Calculated properties

Cd2TiSnO6 (R3), -2% biaxial strain parallel to (0001) | GGA-PBEsol | V/N: 12.2 Å³/atom
ScGaO3 (P63/mmc), uniaxial [0001] strain of +2% | GGA-PBEsol | V/N: 11.1 Å³/atom
HfTa5C6 (P-3m1) | GGA-PBEsol | V/N: 11.1 Å³/atom
ordered RbTa0.5Nb0.5O3 (Pm) | MACE-MPA-0+D3(BJ) (machine-learned potential) | V/N: 13.7 Å³/atom